First-principles data

TiNbN2 [C2/m], -1% biaxial strain in the (001) plane by MACE-MPA-0 (machine-learned potential) => energy difference ΔE with respect to the unstrained lattice 2.844 meV/atom, mean in-plane stress σ∥ (positive = tensile) -4.524 GPa
ordered Sn0.5Si0.5O2 [#65], (001) in-plane biaxial strain of -2% by rigid-ion Morse (force field) => energy difference ΔE with respect to the unstrained lattice 12.83 meV/atom, mean in-plane stress σ∥ (positive = tensile) -10.42 GPa
barium zirconium titanium oxide (Ba3Zr2TiO9) [#123], +0.5% uniaxial strain parallel to [110] by GGA-PBEsol => energy difference ΔE with respect to the unstrained lattice 0.253 meV/atom, applied uniaxial stress (σ > 0 for tension) 1.249 GPa
scandium aluminate (ScAlO3) [#12], uniaxial ε_[010] = -3%, ε⊥ = 0 by rigid-ion Morse (force field) => energy difference ΔE with respect to the unstrained lattice 10.71 meV/atom, applied uniaxial stress (σ > 0 for tension) -11.36 GPa
niobium molybdenum telluride (NbMoTe4) [#187], +3.6% (0001) biaxial strain, out-of-plane dimension fixed by rev-vdW-DF2 (remark: doubtful) => energy difference ΔE with respect to the unstrained lattice 27.86 meV/atom
ordered AsSbSe0.5Te2.5 [#6], (001) in-plane biaxial strain of -0.5% by SevenNet-0+D3(BJ) (machine-learned potential) => energy difference ΔE with respect to the unstrained lattice 0.203 meV/atom, mean in-plane stress σ∥ (positive = tensile) -0.230 GPa
ordered Zr0.25Ti0.75O2 [#8], shear strain of +1.5% between the [001] and [010] directions by GGA-PBE (remark: doubtful: the cells may differ in a second way, such as a distortion that only some of them made, so their differences needn't come from the stated change) => energy difference ΔE with respect to the unstrained lattice 0.246 meV/atom
wurtzite indium arsenide, (11-20) in-plane biaxial strain of +0.5% by DFT-LDA => energy difference ΔE with respect to the unstrained lattice 0.456 meV/atom, mean in-plane stress σ∥ (positive = tensile) 0.536 GPa
ordered GaP0.5As0.25Sb0.25 [#38], +1.5% uniaxial strain parallel to [100] by GGA-PBE => energy difference ΔE with respect to the unstrained lattice 1.633 meV/atom, applied uniaxial stress (σ > 0 for tension) 1.477 GPa
In6AlPAs6 [Cm], -1% biaxial strain in the (010) plane by r2SCAN meta-GGA => energy difference ΔE with respect to the unstrained lattice 2.094 meV/atom, mean in-plane stress σ∥ (positive = tensile) -1.232 GPa
α-ferrous sulfate, uniaxial ε_[100] = +2.4%, ε⊥ = 0 by MACE-MPA-0 (machine-learned potential) => energy difference ΔE with respect to the unstrained lattice 3.025 meV/atom, applied uniaxial stress (σ > 0 for tension) 3.233 GPa
FeSi-type RuSi [P213], -0.75% biaxial strain in the (110) plane by GGA-PBE => energy difference ΔE with respect to the unstrained lattice 1.930 meV/atom, mean in-plane stress σ∥ (positive = tensile) -3.116 GPa
ordered WS1.5Se0.5, two-dimensional crystal, in-plane εxx = εyy = +0.75% by GGA-PBEsol => energy difference ΔE with respect to the unstrained lattice 1.590 meV/atom, avg. in-plane σ2D (tension > 0) 1.292 N/m
WSSe, two-dimensional crystal, in-plane εxx = εyy = +1.2% by r2SCAN meta-GGA => energy difference ΔE with respect to the unstrained lattice 4.458 meV/atom, avg. in-plane σ2D (tension > 0) 1.977 N/m
ordered Sn0.375Si0.625 [#160], (0001) in-plane biaxial strain of +2% by PET-OMat-S (machine-learned potential) => energy difference ΔE with respect to the unstrained lattice 8.330 meV/atom, mean in-plane stress σ∥ (positive = tensile) 2.499 GPa
27R-silicon carbide [#160], -2.4% uniaxial strain parallel to [1-100] by PET-OMat-S (machine-learned potential) => energy difference ΔE with respect to the unstrained lattice 8.742 meV/atom, applied uniaxial stress (σ > 0 for tension) -11.20 GPa
rubidium cadmium arsenide (RbCd4As3) [#166], (0001) in-plane biaxial strain of -1% by DFT-LDA => energy difference ΔE with respect to the unstrained lattice 1.757 meV/atom, mean in-plane stress σ∥ (positive = tensile) -1.127 GPa
strontium zirconium tin oxide (Sr2ZrSnO6) [#87], -2.4% (100) biaxial strain, out-of-plane dimension fixed by GGA-PBEsol (remark: doubtful) => energy difference ΔE with respect to the unstrained lattice 21.12 meV/atom
zirconium niobium oxide (ZrNbO4) [#166], -2.25% uniaxial strain parallel to [11-20] by PET-OMat-S (machine-learned potential) => energy difference ΔE with respect to the unstrained lattice 4.646 meV/atom, applied uniaxial stress (σ > 0 for tension) -6.082 GPa
ordered Sc0.5Ga0.5N [#156], (11-20) in-plane biaxial strain of -2% by GGA-PBE => energy difference ΔE with respect to the unstrained lattice 7.507 meV/atom, mean in-plane stress σ∥ (positive = tensile) -4.318 GPa
SnSi2Ge3 [I-4m2], -1.5% biaxial strain in the (001) plane by GGA-PBE => energy difference ΔE with respect to the unstrained lattice 4.247 meV/atom, mean in-plane stress σ∥ (positive = tensile) -1.894 GPa
rutile MgF2 [P42/mnm], +1.6% biaxial strain in the (001) plane, other dimensions held by GGA-PBE => energy difference ΔE with respect to the unstrained lattice 2.786 meV/atom, mean in-plane stress σ∥ (positive = tensile) 3.084 GPa
NbWTi2O8 [Immm], +4.5% uniaxial strain along [100] by CHGNet 0.3.0 (machine-learned potential) => energy difference ΔE with respect to the unstrained lattice 10.68 meV/atom, applied uniaxial stress (σ > 0 for tension) 6.456 GPa
ordered In0.5Ga0.5Te [#23], (100) in-plane biaxial strain of -1% by WC => energy difference ΔE with respect to the unstrained lattice 0.915 meV/atom, mean in-plane stress σ∥ (positive = tensile) -0.511 GPa
ordered Sn0.5Ge0.5O2 [#65], -0.8% uniaxial strain parallel to [100] by GGA-PBE => energy difference ΔE with respect to the unstrained lattice 0.809 meV/atom, applied uniaxial stress (σ > 0 for tension) -2.554 GPa
perovskite potassium zinc fluoride, uniaxial ε_[001] = -2.25%, ε⊥ = 0 by PET-OMat-S (machine-learned potential) => energy difference ΔE with respect to the unstrained lattice 2.906 meV/atom, applied uniaxial stress (σ > 0 for tension) -3.024 GPa
B2NAs [#115], uniaxial ε_[001] = -1.5%, ε⊥ = 0 by GGA-PBE => energy difference ΔE with respect to the unstrained lattice 3.059 meV/atom, applied uniaxial stress (σ > 0 for tension) -6.592 GPa
ordered Hf0.5Zr0.5Cl4 [#3], (001) in-plane biaxial strain of +0.5% by PET-OMAD-S+D3(BJ) (machine-learned potential) => energy difference ΔE with respect to the unstrained lattice 0.154 meV/atom, mean in-plane stress σ∥ (positive = tensile) 0.189 GPa
ordered InSb0.5As0.5 [#115], (001) in-plane biaxial strain of +2% by GGA-PBEsol => energy difference ΔE with respect to the unstrained lattice 3.975 meV/atom, mean in-plane stress σ∥ (positive = tensile) 1.166 GPa
Ag [R-3m], +1.5% uniaxial strain along [1-100] by EAM (force field) => energy difference ΔE with respect to the unstrained lattice 1.192 meV/atom, applied uniaxial stress (σ > 0 for tension) 1.482 GPa
luzonite-type In0.75Ga0.25As [#215], (001) in-plane biaxial strain of +3% by PBE+D3 => energy difference ΔE with respect to the unstrained lattice 10.35 meV/atom, mean in-plane stress σ∥ (positive = tensile) 2.018 GPa
magnesium zinc oxide (Mg5ZnO6) [#157], +3% (10-10) biaxial strain, out-of-plane dimension fixed by r2SCAN meta-GGA => energy difference ΔE with respect to the unstrained lattice 17.30 meV/atom, mean in-plane stress σ∥ (positive = tensile) 7.737 GPa